crystal & space group & system & method & remark & result \\
\hline
gas-phase reaction In(nPr)3 → In(nPr)2 + nPr & - & - & a collision-limit estimate on PBE0-D3(BJ) & not checked against measurements & upper-limit estimate of log10(k_∞ / s⁻¹) at T = 200 °C -5.1; upper-limit estimate of log10(k_∞ / s⁻¹) at T = 300 °C -0.5; upper-limit estimate of log10(k_∞ / s⁻¹) at T = 400 °C 2.7 \\
InGaZnO4 in a low-density amorphous state at 5.24 g/cm³ & - & O atom (bonded to 1 In, 1 Ga and 2 Zn; 3.01 Å from the defect) at interstitial H (charge -1; as a hydroxyl; nearest metals Zn at 2.4 Å, In at 2.6 Å, In at 3.0 Å, Ga at 3.2 Å and Ga at 3.2 Å) & HSE06 on r²SCAN geometries & such values missed their lab check; a learned potential made the glass; metals trap two of the electrons, and in HSE06 such forms are almost never as stable as charge +1; includes a lasting rearrangement of the glass; the sign means little, as η is near 1 & NQCC C_Q for ¹⁷O -2.64 MHz \\
(101)-oriented alpha-cristobalite SiO2 with 4.9 Q3 Si-OH surface sites per nm² & - & band of the Hf-O stretch of O bonded to Hf and Si (mixed with the O-Si stretch of SiH3 bonded to O; one mode per cell) at the reacting site after the step Hf-O-H* + SiH3(NiPr2) → Hf-O-SiH3* + HNiPr2 (earlier: HfCl4 binds at O-H and loses Cl as HCl, then H2O replaces the grafted group's Cl with OH, releasing HCl (three times)), A_cell = 1.6 nm² & r²SCAN+rVV10 & the product may have lower forms & avg. bond length (stretching bonds) 1.927 angstrom; Cartesian IFC between the bonded atoms in the bond direction 21.5 eV/Å² \\
gas-phase reaction Ta(NtBu)(OH)3 → Ta(NtBu)(OH)2 + OH & - & - & PBE0-D3(BJ) & - & r(Ta-O), leaving ligand, reactant geometry 1.909 angstrom; cumulative Wiberg-Mayer bond order of the leaving ligand to the remaining fragment 0.93; relaxed force constant of the bond that breaks 381 N/m; q_Bader(LG), reactant (LG = leaving group) -0.63 e; electronic dissociation energy to frozen fragments 543 kJ mol⁻¹ \\
dissociation of aqueous [Cu(OH)2(H2O)3] into [Cu(OH)3(H2O)]⁻, H⁺ and H2O & - & - & LC-ωPBE-D3(BJ)/SMD//B3LYP-D4 with no outer waters and a literature proton hydration energy & the same calculation in ωB97M-V/SMD missed its lab check; the method's mean absolute error on like measurements is 4.1 log units & pK_a at 25 °C 11.3 \\
BaCu8P4 & I4/m, no. 87 & relaxed using the r2SCAN functional & r²SCAN + spin-orbit coupling & - & ρ₀λ product along a (constant mean free path approximation) 33.1 ×10⁻¹⁶ Ω m²; ρλ along the c axis at constant λ 12.6 ×10⁻¹⁶ Ω m²; ratio λ/⟨σ⟩ of mean free path to direction-averaged conductivity (constant λ) 21.4 ×10⁻¹⁶ Ω m² \\
adsorbate-free W(110) surface & - & ordered monolayer of the carboxylic acid C13H10O2 (R-COOH → RCOO* + ½ H2, R = biphenyl-4-yl), 4.72 × 10¹⁴ molecules/cm², 2 per cell & BEEF-vdW on rev-vdW-DF2 geometries & this kind of calculation missed its lab check; such changes were mostly too negative & work-function modification Δϕ due to the coating -2.08 eV \\
amorphous Si3N4 functionalized with NH2 (4.3/nm²) and NH (4.3/nm²) & - & etch step (*N)3Si(NH2) + H2O(g) → (*N)3Si(OH) + NH3(g) (H2O replacing NH2), four-coordinate Si site, Si-N = 1.73/1.73/1.79/1.79 Å in the initial state, 1.73 Å bond dissociates, 1.16 nm² periodic cell & rev-vdW-DF2//r²SCAN+rVV10 & not checked against measurements; its edge-sharing tetrahedra may be unusually reactive; one patch of a glass that a learned potential made; one site of one small amorphous model; the surface is metastable, as it has a lower form & reaction energy from separated reactants to separated products -0.53 eV; ΔE_rxn from isolated reactants to adsorbed products (before desorption) -0.83 eV; desorption energy of the gas-phase product 0.31 eV \\
Cu(111) (clean surface) & - & reaction HfCp(NMe2)3 → C11H22HfN3* + H* (by C-H scission; HfCp(NMe2)3 = (cyclopentadienyl)tris(dimethylamido)hafnium) at a full inhibitor layer of trichloro(propyl)silane (bound by Si(nPr)Cl3 → SiC3H7Cl2* + Cl*; 2.0 per nm²), less one molecule per cell,, slab cell with a surface area of 1.48 nm² & rev-vdW-DF2//r²SCAN+rVV10 & not checked against measurements; an unconfirmed saddle; the inhibitors move aside, over an unknown barrier & E_TS − E(separated reactants) -0.58 eV; reaction barrier from the adsorbed state 0.72 eV; ΔE_TS = E_TS(with inhibitor) − E_TS(without inhibitor), best site on each surface -0.24 eV \\
the gas-phase dissociative ionization e⁻ + Mo(O)H → MoO + H⁺ + 2 e⁻ & - & - & r²SCAN-D4//ωB97X-D3(BJ) & not checked against measurements & 0 K thermochemical threshold energy 16.49 eV \\
substitutional Mo on Al sites at the Σ3 (112)[1-10] STGB in CsCl-structured NiAl & - & segregant areal density 4.98 nm^-2 & LAK + Landauer transport & the same calculation in r2SCAN missed its lab check on pure metals' clean boundaries; may not be converged & ΔRA relative to the clean boundary 0.978 fΩ m²; Sharvin-corrected specific resistance 1.28 fΩ m²; mean probability of electron backscattering at the interface 57.3 %; ballistic Landauer conductance per unit area 0.4461 ×10¹⁵ S/m² \\
Re on W's site in free-standing monolayer WSe2 (2H) under 2% biaxial compression & - & - & r²SCAN+rVV10 & a lower bound, as the guest's own compounds aren't counted; not checked against measurements & E^f[D^0] at the W-rich limit, with hcp Re as the Re reservoir 1.56 eV; E^f[D^0] at the Se-rich limit, with hcp Re as the Re reservoir -0.03 eV \\
zinc-blende GaAs & F-43m & Sn on As's site, charge -1 & r²SCAN + T-matrix & not checked against measurements; the defect's scattering is probably a little low; a weak resonance can come from the cell's size & ν_res for phonon scattering 1.9 THz \\
SiF3CH3* → CH3* + SiF3* on Ru/Si-terminated RuSi(110) with the CsCl structure & - & - & RPBE//rev-vdW-DF2 & DFT didn't follow the whole path & apparent activation barrier, referenced to the gas-phase reactant 1.88 eV \\
diamond-cubic Ge & Fd-3m & Fe on Ge's site, net spin 2 μB at charge 0 and 3 μB at charge -1, in a metastable form at charge -1 & DD-r²SCAN & the spin is unsure; may be a broken-symmetry spin state; a lower electronic state was found; depends on the cell's size; other motions may carry the capture; such barriers missed their lab check, and real ones can be far lower & Marcus hole-capture barrier, q = -1 0.13 eV \\
bare Ru(0001) & - & C atom (bonded to 2 H and 2 C) of intact adsorbed (2,4-dimethylpentadienyl)(ethylcyclopentadienyl)ruthenium, coverage 0.99 per nm² & RPBE ΔSCF on r²SCAN+rVV10 geometries & not checked against measurements; partly dissociated, with a bond stretched by over 18%; the hole is probably overscreened in this small cell; a charge-transfer final state, so the main line may lie higher & core-level C 1s binding-energy shift (relative to C bonded to 2 H and 2 C in gaseous Ru(EtCp)(dmpd), after adding the adsorbate-free surface's work function) -0.19 eV \\